r2SCAN predicts that tungsten monocarbide (P-6m2, #187) (WC prototype, tensile loading in the [2-1-10] direction at fixed hydrostatic pressure P = 4 GPa, other stresses relaxed, stress and strain referenced to equilibrium at P) has a H(ε = 15%) − H(ε = 0) in tension of 335.1 meV/atom, a H(ε = 17.5%) − H(ε = 0) in tension of 430.2 meV/atom, a H(ε = 20%) − H(ε = 0) in tension of 529.9 meV/atom, a H(ε = 22.5%) − H(ε = 0) in tension of 631.7 meV/atom, a H(ε = 25%) − H(ε = 0) in tension of 733.1 meV/atom and a H(ε = 27.5%) − H(ε = 0) in tension of 831.8 meV/atom.